Computed values

Ca4ZnCu5Al2 (Amm2); r2SCAN; D(E) averaged from about 0.4 eV below to about 0.4 eV above EF 0.446 states/eV per atom